{"compound": "pristine NiSi(010) in the Pnma setting with b as the smallest lattice parameter", "system": "surface Ni atom (bonded to H and 4 Si, and to B of the adsorbate; 0.2 Å above the adsorbate-free surface's top heavy atom) beside reacted B2H6 (split into B2H5 (on Ni and Si) and H (on Si)), areal coverage of 0.89 per square nanometer", "method": "RPBE ΔSCF on r2SCAN+rVV10 geometries", "remark": "its lab check passed, but had no case like this; the thin slab distorts; the surface is metastable, as it has a lower form; other products may be lower", "XPS chemical shift of Ni 2p3/2 from the substrate component [eV]": -0.63}